## ordered LaIn1.5Ga0.5Al2 (Amm2, No. 38)
MACE-MPA-0 (machine-learned potential) results
transverse acoustic velocity v_T in polycrystalline form: 2.007 km s⁻¹
θ_D from the mean sound velocity: 233.0 K

## MgAgPdAu (Pmmm, No. 47)
HSE06 hybrid DFT results
transverse acoustic velocity v_T in polycrystalline form: 2.074 km s⁻¹
θ_D from the mean sound velocity: 271.2 K

## ordered SrMgSi0.25Ge0.75 (Pm, No. 6)
DFT (PBEsol) results
transverse acoustic velocity v_T in polycrystalline form: 2.987 km s⁻¹
θ_D from the mean sound velocity: 335.6 K

## ScPO4 (P21/c, No. 14)
DFT (PBEsol) results
transverse acoustic velocity v_T in polycrystalline form: 5.556 km s⁻¹
θ_D from the mean sound velocity: 875.2 K

## CuBiO2 (C2/m)
DFT (PBEsol) results
transverse acoustic velocity v_T in polycrystalline form: 1.513 km s⁻¹
θ_D from the mean sound velocity: 198.2 K

## Ba4Cd2Bi3As (Cm, No. 8)
MACE-MPA-0 (machine-learned potential) results
transverse acoustic velocity v_T in polycrystalline form: 1.369 km s⁻¹
θ_D from the mean sound velocity: 133.8 K

## MgZnO2 (P-4m2)
DFT (PBEsol) results
transverse acoustic velocity v_T in polycrystalline form: 3.150 km s⁻¹
θ_D from the mean sound velocity: 462.9 K

## V3Zn (Cmmm, No. 65)
HSE12s results
transverse acoustic velocity v_T in polycrystalline form: 2.882 km s⁻¹
θ_D from the mean sound velocity: 407.8 K

## MgAlSiN3 (P21, No. 4)
HSEsol results
transverse acoustic velocity v_T in polycrystalline form: 6.083 km s⁻¹
θ_D from the mean sound velocity: 922.0 K

## BeCdZn3Se5 (Imm2, No. 44)
DFT (PBEsol) results
transverse acoustic velocity v_T in polycrystalline form: 2.276 km s⁻¹
θ_D from the mean sound velocity: 269.6 K

## Ba2PtZn (Amm2, No. 38)
HSE06 hybrid DFT results
transverse acoustic velocity v_T in polycrystalline form: 1.234 km s⁻¹
θ_D from the mean sound velocity: 124.6 K

## ZnCdHgSe2Te (Cm, No. 8)
MACE-MPA-0 (machine-learned potential) results
transverse acoustic velocity v_T in polycrystalline form: 1.585 km s⁻¹
θ_D from the mean sound velocity: 170.3 K

## Ti2VAlN2 (Imm2)
DFT (PBEsol) results
transverse acoustic velocity v_T in polycrystalline form: 4.256 km s⁻¹
θ_D from the mean sound velocity: 626.2 K

## CrB-type ZrAl
r2SCAN meta-GGA results
transverse acoustic velocity v_T in polycrystalline form: 3.852 km s⁻¹
θ_D from the mean sound velocity: 471.1 K

## Li3NbSe2Te2 (Cmm2, No. 35)
HSE06 hybrid DFT results
transverse acoustic velocity v_T in polycrystalline form: 1.270 km s⁻¹
θ_D from the mean sound velocity: 130.2 K

## ordered LiCaBr0.5Cl2.5 (P1, No. 1)
HSE06 hybrid DFT results
transverse acoustic velocity v_T in polycrystalline form: 2.219 km s⁻¹
θ_D from the mean sound velocity: 253.0 K

## MoFe2AlN (P4/mmm, No. 123)
DFT (PBEsol) results
transverse acoustic velocity v_T in polycrystalline form: 4.093 km s⁻¹
θ_D from the mean sound velocity: 600.6 K

## AgBS2 (C2/c, No. 15)
rVV10 results
transverse acoustic velocity v_T in polycrystalline form: 2.051 km s⁻¹
θ_D from the mean sound velocity: 252.1 K

## Fe3Al2Ge (P-3m1)
DFT (PBEsol) results
transverse acoustic velocity v_T in polycrystalline form: 4.071 km s⁻¹
θ_D from the mean sound velocity: 598.7 K

## CdZn5STe4Se (Cm, No. 8)
PET-OMAD-S (machine-learned potential) results
transverse acoustic velocity v_T in polycrystalline form: 2.041 km s⁻¹
θ_D from the mean sound velocity: 228.2 K

## ordered AuSI0.25Br0.75 (P1, No. 1)
HSE06+D3(BJ) results
transverse acoustic velocity v_T in polycrystalline form: 1.514 km s⁻¹
θ_D from the mean sound velocity: 171.9 K

## Zr2Cu3Ga (R-3m, No. 166)
DFT (PBEsol) results
transverse acoustic velocity v_T in polycrystalline form: 2.792 km s⁻¹
θ_D from the mean sound velocity: 375.7 K

## Ta2Nb3W (Cm, No. 8)
PET-MAD-S 1.6 (machine-learned potential) results
transverse acoustic velocity v_T in polycrystalline form: 1.606 km s⁻¹
θ_D from the mean sound velocity: 206.8 K

## ordered LaSn0.5Si1.5Sb (Fmmm, No. 69)
HSE06 hybrid DFT results
transverse acoustic velocity v_T in polycrystalline form: 2.192 km s⁻¹
θ_D from the mean sound velocity: 253.5 K